DFT results

## Na4Br3Cl in Pm-3m
LDA results
directional harmonic mean hole mass ⟨1/m_h*⟩⁻¹: 0.907 m_0

## AuGa₃ in Amm2, +4.5% equibiaxial strain in (001)
PBEsol results
distance from Ga to its farthest first-shell neighbor: 3.225 angstrom
strain perpendicular to the (001) plane: -4.473 %